Task: estimate the PBE result for Sr2LaRuO6 (R-3, no. 148) (remark: not the ground state).
Answer: calculated largest Eg near the Fermi energy 0.352 eV and calculated HOMO-LUMO energy gap ΔEHL 0.352 eV

Task: estimate the PBE+D3(BJ) result for the (001) surface of SnGeO4 (P2/c) (7.6 Å film).
Answer: calculated Eg (direct) 0.825 eV

Q: What does PBE0@PBE give for a (100)-oriented Zn3S2Se surface (Imm2, no. 44) (3.9 Å film)?
A: The calculated Eg (direct) is 4.596 eV.

Task: estimate the PBE result for a (110)-oriented InLiO surface (P4/mmm, no. 123) (8.6 Å film).
Answer: specific surface energy 0.38 J/m^2

Q: What does r²SCAN+D3(BJ) give for the (010) surface of La3LuO6 (Cm) (5.8 Å film) (remark: doubtful: it includes the strain energy of another functional's geometry)?
A: The specific surface energy is 1.33 J/m^2.

Q: What does PBEsol give for ordered CaHf0.5Zr0.5S3 (Pmc21, no. 26)?
A: The heat of formation is -1.82 eV atom⁻¹.

Q: What does SCAN give for a sheet of BiVS2Se2 (Pm) (2 layers)?
A: The work function Φ is 5.62 eV.

Task: estimate the PBE+D4 result for a (11-20)-oriented ordered Cd0.5Zn0.5Te surface (P3m1, no. 156) (6.8 Å film).
Answer: E_vac − E_VBM 5.41 eV

Q: What does PBEsol give for a Mg substitutional on Si (site 1 of 6) in ordered Si0.5Sn0.5 (P3m1, no. 156) (16.7% Mg)?
A: The density of electronic states g(E) within roughly 0.4 eV on either side of the Fermi level is 0.234 states/eV per atom.

Q: What does PBE+rVV10L give for Ta2Ti2PN3 (I4/mmm, no. 139)?
A: The density of electronic states g(E) within roughly 0.4 eV on either side of the Fermi level is 0.511 states/eV per atom.

Task: estimate the MACE-MPA-0 (machine-learned potential) result for a 2D sheet of FeBi2Se4 (R-3m, no. 166) (1 layer) (remark: doubtful: it includes the strain energy of another functional's geometry).
Answer: heat of formation -0.22 eV atom⁻¹

Q: What does RPBE give for a Nb substitutional on Zr in ordered Zr0.5Ti0.5N (R-3m, no. 166) (1 in 7) (remark: doubtful: it includes the strain energy of another functional's geometry)?
A: The substitutional energy is 1.46 eV.

Task: estimate the vdW-DF-cx result for a 2D sheet of 1T-tin diselenide (2 layers).
Answer: E_vac − E_CBM 5.41 eV
As measured, SnSe2 (P-3m1) has an electron affinity of 5.18 eV (n-type).

Q: What does LDA give for the (110) surface of rock-salt YBi (Fm-3m) (11.0 Å film)?
A: The work function Φ is 4.12 eV.

Task: estimate the PBE result for a (11-20)-oriented ordered Ga0.4Al0.6As surface (R3m, no. 160) (8.1 Å film).
Answer: mean nearest-neighbour distance 2.463 Å, vertical distance between the film's topmost and bottommost nuclei 6.628 Å and minimum atomic pair distance r_min 2.446 Å

Task: estimate the LDA result for a neutral Al-on-Cu antisite in CuAl3 (C2/m) (48-atom cell, Cu-rich) (remark: doubtful: it includes the strain energy of another functional's geometry).
Answer: ΔEf 0.22 eV

Task: estimate the PBEsol result for Al2Bi2Te3 (R-3m).
Answer: density of electronic states g(E) within roughly 0.4 eV on either side of the Fermi level 0.279 states/eV per atom

Task: estimate the PBE result for Au3Cd2 (C2/m, no. 12).
Answer: density of electronic states g(E) within roughly 0.2 eV on either side of the Fermi level 0.267 states/eV per atom

Q: What does optB88-vdW give for a (001)-oriented ordered Zr0.2Ti0.8N surface (Immm, no. 71) (22.7 Å film) (remark: doubtful: it includes the strain energy of another functional's geometry)?
A: The specific surface energy is 2.96 J/m^2.

Q: What does PBEsol give for a (0001)-oriented hcp gold surface (P63/mmc, no. 194) (12.0 Å film)?
A: The work function Φ is 5.40 eV.
In experiments on Au (Fm-3m), the work function is 5.28 eV (contact potential difference).

Task: estimate the PBE result for a (010)-oriented V3Mn surface (Cmmm, no. 65) (6.4 Å film) (remark: doubtful).
Answer: work function Φ 4.80 eV

Q: What does PBEsol give for a neutral O-site vacancy (next to 2 Ge and 1 Ti) in ordered Hf0.5Ti0.5GeO4 (Immm, no. 71) (36-atom cell, from the pure elements) (remark: doubtful: it includes the strain energy of another functional's geometry)?
A: The ΔEf is 4.15 eV.

Task: estimate the PET-OMat-S (machine-learned potential) result for a (111)-oriented AuCu3-type ScIn3 surface (Pm-3m, no. 221) (7.7 Å film).
Answer: specific surface energy 0.55 J/m^2

Q: What does r2SCAN give for a P substitutional on Se (site 1 of 2) in ordered GaTe0.25Se0.5S0.25 (P3m1, no. 156) (1 in 8)?
A: The calculated HOMO-LUMO energy gap ΔEHL is 0.000 eV.